DFT results

formula; system; theory; remark; log₁₀ k_ub (s⁻¹), upper bound at T = 300 °C and p(N2) = 100 Pa
gas-phase reaction Hhfac → CF3C(OH)CHCO + CF3; Hhfac: hexafluoroacetylacetone (enol), hfac: hexafluoroacetylacetonate; a collision-limit estimate on r2SCAN-D4//PBE0-D3(BJ) with Lindemann falloff; not checked against measurements; -10.6